Simulation summary

Within MS2, orthorhombic VMoGe4 [Cmmm] (remark: doubtful: it includes the strain energy of another functional's geometry) is found to have an excess enthalpy over a mechanical mixture of I4/mmm MoGe2 and I4/mmm VGe2 of -0.075 meV atom⁻¹.